| formula | symmetry | method | n-type pinning energy below the CBM [eV] | p-type doping limit relative to the valence band maximum [eV] |
|---|---|---|---|---|
| MgTa2O6 (magnesium tantalum oxide) | Pbcn | the study of doping limits (r2SCAN, against HSE06's band edges) | 0.33 | 2.06 |